Calculated properties

Sc<sub>2</sub>FeAg [P4/mmm]
functional: LDA
DOS near E<sub>F</sub> (about ±0.2 eV): 0.553 states/eV per atom
average v<sub>F</sub>: 4.332 10⁵ m/s

Ni<sub>2</sub>AgSn [Amm2]
functional: SCAN
DOS near E<sub>F</sub> (about ±0.2 eV): 0.643 states/eV per atom

CoPt<sub>2</sub>Cu<sub>3</sub> [Pmmm]
functional: PBEsol+SOC
DOS near E<sub>F</sub> (about ±0.2 eV): 0.735 states/eV per atom
maximum spin magnetic moment on a single atom: 1.817 Bohr magnetons
largest absolute orbital contribution to an atom's magnetic moment: 0.069 Bohr magnetons

Mg<sub>5</sub>Zn<sub>3</sub> [Cmmm], on the lattice of Mg5Au3
functional: HSE06
DOS near E<sub>F</sub> (about ±0.2 eV): 0.242 states/eV per atom